{"compound": "Ra₂U₂O₇", "space_group": "Imma, no. 74", "system": "temperature: 600, mass of: Ra, mass: 137.3", "method": "Boltzmann equation in r2SCAN+U, with Ra's mass set to 137.3", "remark": "without scattering by spins", "lattice thermal conductivity along b at 600 K by the Boltzmann equation in r2SCAN+U, with one element's mass changed [W/(m K)]": 1.36, "lattice thermal conductivity along c at 600 K by the Boltzmann equation in r2SCAN+U, with one element's mass changed [W/(m K)]": 1.33}